Simulation summary

* MnP-type IrSi in Pnma: r2SCAN net magnetic moment 0.00 μB/atom
* TiW7 in P4/mmm, (312) surface: r2SCAN work function 4.18 eV
* Pt₂Ge in I4/mmm, (101)-oriented surface: r2SCAN work function 5.06 eV
* Ni₂InGe in P2₁/m: r2SCAN volume 15.2 Å³/atom
* Sc₅SeS₄ in R3̄m: r2SCAN volume 18.2 Å³/atom
* Al2SbAs in P-4m2: r2SCAN+rVV10 shear modulus 38 GPa, Young's modulus 95 GPa
* InGeTe in R3̄m: r2SCAN+rVV10 net magnetic moment 0.00 μB/atom
* BiTiNbO₆ in Pna2₁: HSE06 (remark: without LO-TO splitting) highest zone-center phonon frequency 890 cm-1
* Na₂GeSe₃ in P2₁/c: HSE06 formation energy -0.86 eV/atom
* YIr₂O₆ in P3̄1m: r2SCAN+DMFT at 600 K with no U on the anions, paramagnetic, from the conductivity under 0.5 eV (remark: as a metal, which may be false) plasma energy of the conductivity under 0.5 eV by DMFT 2.46 eV
* Cd2SnSe4 in I-4: r2SCAN+rVV10 shear modulus 16 GPa, Young's modulus 42 GPa
* TbCoB in P4/nmm: r2SCAN shear modulus 65 GPa, Young's modulus 157 GPa
* AlCrO₃ in R3̄: r2SCAN+U density 4.63 g/cm³, energy above competing phases 12 meV/atom
* CuNiF₆ in R3̄: r2SCAN (remark: the magnetic order is undecided) largest atomic moment 1.04 μB, magnetisation 0.13 T, lead of parallel spins over the best other order -131 meV per magnetic atom
* Sr₃SbBO₃ in P6₃/mmc: r2SCAN+rVV10 lattice thermal conductivity along a at 300 K by the Boltzmann equation in r2SCAN 3.34 W/(m K), lattice thermal conductivity along b at 300 K by the Boltzmann equation in r2SCAN 3.34 W/(m K), lattice thermal conductivity along c at 300 K by the Boltzmann equation in r2SCAN 3.18 W/(m K), free path beyond which half of the heat is carried at 300 K by the Boltzmann equation in r2SCAN 28.3 nm, mean lattice thermal conductivity with one isotope of each element at 300 K by the Boltzmann equation in r2SCAN 3.36 W/(m K), share of the heat-carrying phonons' scattering that is by four-phonon collisions at 300 K by the Boltzmann equation in r2SCAN 7.4 %
* CaMnSb₂ in P4/nmm: r2SCAN+DMFT at 600 K with a fixed double counting (remark: with mostly assumed scattering) paramagnet's power factor at 600 K by DMFT 0.0 μW/(cm K²), paramagnet's electronic thermal conductivity at 600 K by DMFT 31.7 W/(m K)